{"formula": "Ge₅O(AsO₄)₆", "sg": "R3̄, No. 148", "xc": "G0W0@r²SCAN", "computed band gap by G0W0 [eV]": 6.11}
{"formula": "Ti₂₇CuC₂₆", "sg": "Fm3̄m, No. 225", "case": "nonmagnetic calculation", "xc": "DFT (r2SCAN)", "density [g/cm³]": 4.98, "cohesive energy [eV/atom]": 6.99, "states at Fermi level [per eV per atom]": 0.191}
{"formula": "La₄YAu₂Bi", "sg": "I4/mcm, No. 140", "xc": "r²SCAN+rVV10", "formation energy [eV per atom]": -0.79}
{"formula": "CaHf₂SiO₇", "sg": "Cmcm, No. 63", "xc": "HSEsol", "formation energy [eV per atom]": -3.47}
{"formula": "R-diniobium pentoxide", "sg": "C2/m, No. 12", "xc": "DFT (r2SCAN)", "bulk modulus [GPa]": 159}
{"formula": "Zr₂₇C₂₆", "sg": "Fm3̄m, No. 225", "xc": "DFT (r2SCAN)", "net magnetic moment [μB per atom]": 0.00}
{"formula": "Zr₇NbNi₈BAs₇", "sg": "Pm, No. 6", "xc": "DFT (PBEsol)", "bulk modulus [GPa]": 183}
{"formula": "ThCo", "sg": "Cmcm", "case": "(010) surface, no spin", "xc": "DFT (r2SCAN)", "surface energy [J/m²]": 0.97}
{"formula": "ordered Cu₂Cd₀.₅Zn₀.₅GeO₄", "sg": "P2/c, No. 13", "xc": "DFT (r2SCAN)", "shear modulus [GPa]": 50, "Young's modulus [GPa]": 135}
{"formula": "W₃CoB₃", "sg": "Cmcm, No. 63", "xc": "revTPSS", "formation energy [eV per atom]": -0.52}
{"formula": "Cu4S3", "sg": "R-3m", "case": "(0001) surface", "xc": "the study of adsorption in HSE06 (starting from r²SCAN's structures)", "adsorption energy of H by HSE06 [eV]": -0.26}
{"formula": "Cu₂NS₄", "sg": "C2/m, No. 12", "xc": "r²SCAN+rVV10", "exfoliation energy [meV/Å²]": 7.9}
{"formula": "L10 PdAg", "sg": "P4/mmm, No. 123", "xc": "DFT (r2SCAN)", "bulk modulus [GPa]": 140}
{"formula": "RaSnO₃", "sg": "Pm3̄m, No. 221", "xc": "DFT (r2SCAN)", "shear modulus [GPa]": 100, "Young's modulus [GPa]": 245}
{"formula": "Sr₅LaV₂O₇N₃", "sg": "P2₁, No. 4", "xc": "DFT (r2SCAN)", "bulk modulus [GPa]": 73}
{"formula": "Mo7N13", "sg": "P-3m1", "xc": "r²SCAN+rVV10", "density [g/cm³]": 7.49, "energy above competing phases [meV/atom]": 39, "cohesive energy [eV/atom]": 5.70, "states at Fermi level [per eV per atom]": 0.07}
{"formula": "Th₆RuSb₂", "sg": "P6̄2m, No. 189", "case": "neutral vacant Sb site, antimony-rich environment", "xc": "DFT (r2SCAN)", "formation energy [eV]": 3.85}
{"formula": "Hf2TiO6", "sg": "Pbcn", "xc": "DFT (r2SCAN)", "density [g/cm³]": 8.08, "energy above competing phases [meV/atom]": 22, "cohesive energy [eV/atom]": 7.45}
{"formula": "cubic spinel GaV₂O₄", "xc": "DFT (r2SCAN)", "volume [Å³ per atom]": 10.4}
{"formula": "NaSr₄Ni₆Zn₂Si", "sg": "P3̄m1, No. 164", "xc": "r²SCAN+rVV10", "formation energy [eV per atom]": -0.21}
{"formula": "Ru₇RhGe₁₂", "sg": "P2₁2₁2, No. 18", "xc": "DFT (r2SCAN)", "formation energy [eV per atom]": -0.32}
{"formula": "Li₃Sc₂Ir₃", "sg": "P4/mmm, No. 123", "xc": "DFT (r2SCAN)", "volume [Å³ per atom]": 15.3}
{"formula": "La4NiS3", "sg": "P2/c", "xc": "DFT (r2SCAN)", "bulk modulus [GPa]": 71}
{"formula": "GaGeAsO6", "sg": "P312", "xc": "G0W0 with spin-orbit coupling", "computed band gap [eV]": 4.50}